DFT results

## gaseous CoCp(C2Me2)⁻, doublet, anion of: (2-butyne)(cyclopentadienyl)cobalt
ωB97X-D3(BJ) results
shortest distance from the central cobalt atom to a ligand carbon atom: 1.869 Å
center-to-ligand d_max(Co–C): 2.169 Å
C2Me2-Co-Cp angle: 180 degrees